{"compound": "Ge-doped monoclinic Hf₀.₅Zr₀.₅O₂ (P21/c) with 6.25% of cation sites substituted", "system": "Hf₁₅Zr₁₅Ge₂O₆₄ SQS supercell, one configuration, matched to the polar phase's (001) plane at +1% biaxial strain, own lowest-energy orientation", "method": "r²SCAN+rVV10", "effective number of nearest neighbors of Ge": 5.6, "average bond distance of Ge to its bonded neighbors [Å]": 1.921, "effective number of nearest neighbors of Hf": 6.6, "average bond distance of Hf to its bonded neighbors [Å]": 2.116, "effective number of nearest neighbors of Zr": 6.5, "average bond distance of Zr to its bonded neighbors [Å]": 2.124}
{"compound": "Ge-doped monoclinic ZrO₂ (P21/c) with 6.25% of cation sites substituted", "system": "Zr₃₀Ge₂O₆₄ SQS supercell, one configuration, matched to the polar phase's (001) plane at -2% biaxial strain, own lowest-energy orientation", "method": "r²SCAN+rVV10", "effective number of nearest neighbors of Ge": 5.7, "average bond distance of Ge to its bonded neighbors [Å]": 1.920, "effective number of nearest neighbors of Zr": 6.5, "average bond distance of Zr to its bonded neighbors [Å]": 2.122, "effective number of nearest neighbors of O": 3.3, "average bond distance of O to its bonded neighbors [Å]": 2.106}
{"compound": "germanium and titanium co-doped ZrO₂, monoclinic P21/c polymorph, 3.12% and 3.12% of cation sites respectively", "system": "fully relaxed Zr₃₀GeTiO₆₄ supercell, one special quasi-random structure", "method": "r²SCAN+rVV10", "effective number of nearest neighbors of Ge": 5.6, "average bond distance of Ge to its bonded neighbors [Å]": 1.926, "effective number of nearest neighbors of Zr": 6.6, "average bond distance of Zr to its bonded neighbors [Å]": 2.137, "effective number of nearest neighbors of Ti": 5.3, "average bond distance of Ti to its bonded neighbors [Å]": 1.989}
{"compound": "rutile (001) TiO₂/GeO₂ SL", "system": "5/1 cation-plane stacking, zero stress, C2/m symmetry", "method": "r²SCAN+rVV10", "remark": "not checked against measurements", "effective number of neighbours coordinating germanium": 6, "maximum Ge displacement from the ideal position [Å]": 0.00, "maximum O displacement from the ideal position [Å]": 0.05}
{"compound": "polar orthorhombic (Pca21) Hf0.5Zr0.5O2 with Ge on 6.25% of the cation sites", "system": "stress-free, one quasi-random Hf15Zr15Ge2O64 cell", "method": "r²SCAN+rVV10", "effective number of nearest neighbors of Ge": 5.5, "average bond distance of Ge to its bonded neighbors [Å]": 1.919, "effective number of nearest neighbors of Hf": 6.5, "average bond distance of Hf to its bonded neighbors [Å]": 2.119, "effective number of nearest neighbors of Zr": 6.6, "average bond distance of Zr to its bonded neighbors [Å]": 2.138}
{"compound": "Ge-doped monoclinic ZrO₂ (P21/c) with 25% of cation sites substituted", "system": "fully relaxed Zr₂₄Ge₈O₆₄ supercell, one special quasi-random structure", "method": "r²SCAN+rVV10", "remark": "the monoclinic phase is strongly distorted", "effective number of nearest neighbors of Ge": 5.4, "average bond distance of Ge to its bonded neighbors [Å]": 1.897, "effective number of nearest neighbors of Zr": 6.0, "average bond distance of Zr to its bonded neighbors [Å]": 2.107, "effective number of nearest neighbors of O": 2.8, "average bond distance of O to its bonded neighbors [Å]": 2.036}
{"compound": "gadolinium- and germanium-doped Pca2_1 Hf₀.₅Zr₀.₅O₂ with the two dopants on 12.5% and 6.25% of the cation sites respectively and 3.12% of the O sites vacant for charge compensation", "system": "fully relaxed Hf₁₃Zr₁₃Gd₄Ge₂O₆₂ supercell, one special quasi-random structure", "method": "r²SCAN+rVV10", "effective number of nearest neighbors of Ge": 4.4, "average bond distance of Ge to its bonded neighbors [Å]": 1.824, "effective number of nearest neighbors of O": 3.1, "average bond distance of O to its bonded neighbors [Å]": 2.104}
{"compound": "rutile cell of 8 TiO₂ formula units in which germanium replaces 6 of the titanium atoms", "system": "one quasi-random cell, stress-free, space group Imm2", "method": "r²SCAN+rVV10", "remark": "not checked against measurements", "effective number of neighbours coordinating germanium": 6, "maximum Ge displacement from the ideal position [Å]": 0.04, "maximum O displacement from the ideal position [Å]": 0.06}